First-principles data

1. the reaction Si2H6* → SiH3SiH2* + H* on Si-terminated NbSi2(10-12) precovered with 9.1 Cl per nm², 1.53 nm² cell: r²SCAN+rVV10//rev-vdW-DF2 (remark: the same calculation in rev-vdW-DF2 missed its lab check on clean surfaces' barriers; the layer has a lower arrangement that the search missed; the surface itself rearranges; counts from the reactant's rearranged layer; the top may be too high, as its layer is in a higher form than the reactant's; the search may have missed a lower arrangement of the layer; may include a further rebuilding of the surface; the barrier may be far too high, as the top wasn't joined to the reactant; getting through the layer probably has a higher barrier; no saddle, as the path falls straight to the products) E_max(proposed path) − E(gas-phase reactant) 0.73 eV
2. the reaction Zn(C2H5)2* → Zn(C2H5)* + C2H5* on Ru(0001) precovered with 4.9 C2H5 per nm², 1.02 nm² cell: rev-vdW-DF2 (remark: this method missed its lab check on clean surfaces' barriers; the layer has a lower arrangement that the search missed; the search may have missed a lower arrangement of the layer; no saddle, as the path falls straight to the products) E_max(proposed path) − E(gas-phase reactant) -0.85 eV
3. *Ir(CH₂CHCH₂)(CO)₃ → *Ir(CH₂CHCH)(CO)₃ + *H on NH*-precovered Ir(211), 7.7 NH* nm⁻², surface cell area 1.82 nm²: optB88-vdW//rev-vdW-DF2 (remark: the same calculation in rev-vdW-DF2 missed its lab check on clean surfaces' barriers; the barrier may be far too high, as the path may not begin at the reactant's lowest pose; the barrier may be far too high, as the top wasn't joined to the reactant; no saddle, as the path falls straight to the products; further bonds break past the saddle) E_max(proposed path) − E(gas-phase reactant) -1.74 eV
4. decomposition of surface-bound H₂O₂ to 2 surface-bound OH fragments on the Mo(110) facet: optB88-vdW//rev-vdW-DF2 (remark: the same calculation in rev-vdW-DF2 missed its lab check; no saddle, as the path falls straight to the products; a reactant or product has no intact minimum) E_max(proposed path) − E(gas-phase reactant) -0.91 eV
5. TaI₅* → TaI₄* + I* on Al-terminated Al₃Ta(110) with 5.7 I nm⁻² preadsorbed, surface cell area 1.4 nm²: RPBE//rev-vdW-DF2 (remark: the layer rearranges into a higher form than its reference, and a lower one may exist; any barrier to entering the layer is left out; no saddle was found on the path) E_max(proposed path) − E(gas-phase reactant) 1.13 eV
6. reaction Rh(CH2CHCH2)(CO)2* → Rh(CH2CHCH2)(CO)* + CO* on Si-terminated MnP-type RhSi(011) (axes b < a < c) precovered with 12.6 H per nm², surface cell area 1.58 nm²: optB88-vdW//rev-vdW-DF2 (remark: the same calculation in rev-vdW-DF2 missed its lab check on clean surfaces' barriers; the surface itself rearranges; the layer rearranges into a higher form than its reference, and a lower one may exist; no saddle was found on the path) E_max(proposed path) − E(gas-phase reactant) -0.48 eV